Calculated properties

Task: estimate the DFT-r2SCAN result for rhombohedral BaPtAl2 in R-3m.
Answer: Al quadrupolar coupling constant C_Q (absolute value) 13.9 MHz and highest NQR transition frequency for Al 4.18 MHz

Task: estimate the DFT-r2SCAN result for hexagonal Pt2HfIn in P63/mmc.
Answer: In quadrupolar coupling constant C_Q (absolute value) 413 MHz and highest NQR transition frequency for In 68.8 MHz